First-principles data

## hexagonal La2O3 with a bare (0001) surface, Cl atom (bonded to Mo) of intact adsorbed MoO2Cl2, coverage 0.83 per nm²
HSE06 ΔSCF on r²SCAN+rVV10 geometries results
remark: its lab check passed, but had no case like this; a little less sure, as it converged slowly
core-level Cl 2p3/2 binding energy (from the vacuum level of the adsorbate-free surface, calibrated to one measured line): 203.04 eV

## GaAs(110) (clean surface), Cl atom (bonded to Ga of the surface) of reacted Cl2 (split into Cl (on As) and Cl (on Ga)), coverage 0.74 per nm²
r²SCAN ΔSCF on r²SCAN+rVV10 geometries results
remark: its lab check passed, but had no case like this; other products may be lower
core-level Cl 2p3/2 binding energy (from the vacuum level of the adsorbate-free surface, calibrated to one measured line): 202.88 eV